KNa2VO4 [I-42m], no spin | r²SCAN+rVV10 | calculated minimum vertical gap between the valence and conduction bands 4.30 eV
MgWP2 [R-3m] | HSE | calculated minimum vertical gap between the valence and conduction bands 1.40 eV
LiAgSn2Te3 [R3m] | HSE | calculated minimum vertical gap between the valence and conduction bands 0.81 eV
La2SnS4 [I-42d] | r²SCAN | calculated minimum vertical gap between the valence and conduction bands 2.22 eV